Calculated properties

When a tetragonal Nb7W(114) slab (space group I4/mmm, tetragonal) is calculated with r2SCAN meta-GGA (remark: on (114)), the DFT-r2SCAN reaction barrier for H2O dissociation starting from the free molecule and clean surface is 0.00 eV.
When TaCu (space group P4/nmm) is calculated with r2SCAN+rVV10, the B0 is 193 GPa.
When orthorhombic CdZn2Se2S (space group Cmc21, orthorhombic) is calculated with HSE06 hybrid DFT, the theoretical lowest direct bandgap is 2.37 eV and the theoretical band gap with SOC is 2.28 eV.
When orthorhombic K2Cu2SnTe4 (space group Ibam, orthorhombic) is calculated with r2SCAN+rVV10, the crystal density is 4.98 g/cc, the signed distance to the hull of all other phases (positive above) is 45 meV atom⁻¹ and the cohesion energy is 3.16 eV/atom.